DFT results

r2SCAN+rVV10 predicts that the reaction Zr-O + HBr → Zr-Br + H-O of one molecule with one Zr-O bond in glassy Zr2Al2O7 (a single representative Zr–O bond, 2.19 Å, whose attacked Zr has 7 O nearest neighbours and whose leaving O has 1 Al and 3 Zr at angles of 101°, 105° and 114° to it, after the reaction step) (remark: a learned potential made the glass; other bonds change too; the attacked bond doesn't fully break) has a Bader charge of the attacked Zr of 2.60 e, a Bader charge of the leaving O of -1.46 e, a Bader charge of the molecule's Br of -0.71 e and a Bader charge of the transferred H of 0.62 e.